Simulation summary

Calculations on a surface Ti atom (bonded to 4 O and 2 Cl; 2.6 Å below the surface's top heavy atom) of chlorinated rutile TiO2(110), with 2.6 terminal Cl and 2.6 bridging Cl per nm² with r2SCAN+rVV10 yield a minimum bond distance r_min(Ti–O) of 1.83 Å, a max. Ti-O bond distance of 2.01 Å, a minimum bond distance r_min(Ti–Cl) of 2.47 Å and a max. Ti-Cl bond distance of 2.50 Å.
With r2SCAN+rVV10, we obtain for a surface Ti atom (bonded to 2 O and 3 N, and to O of the adsorbate; 1.1 Å below the adsorbate-free surface's top heavy atom; one of 2 alike) beside adsorbed atomic O on TiN(111) with a complete O monolayer at the would-be N positions and 1/3 ML of H bound to O (coverage 1.08 per nm²) (remark: an idealized termination; a bond of the surface opens) a minimum bond distance r_min(Ti–O) of 1.98 Å, a max. Ti-O bond distance of 2.02 Å, a minimum bond distance r_min(Ti–N) of 2.07 Å, a max. Ti-N bond distance of 2.11 Å and a d(Ti–O_ads) of 2.04 Å.